Calculations on TaAgS3 (space group R3c, no. 161) with PBEsol yield a calculated energy gap of 0.53 eV.
With PBEsol, we obtain for V2AsPO8 (space group I-4, no. 82) (at the lattice parameters of Al2AsPO8) an avg. NN distance r_NN of 1.676 Å and a mean V-site bond distance (CN = 4) of 1.873 Å.
Calculations on HgCdTm4S8 (space group F-43m, no. 216) with LDA yield a lattice parameter a of 10.94 Å, a density of 6.323 g/cm³ and an avg. NN distance r_NN of 2.551 Å.
Calculations on MoW (space group Cmmm, no. 65) (biaxially strained by -1% in the (001) plane) with r2SCAN (remark: doubtful: the k-mesh, or the interpolation on it, may be too coarse) yield a density of states N(E) averaged over approximately E_F ± 0.2 eV of 0.518 states/eV per atom.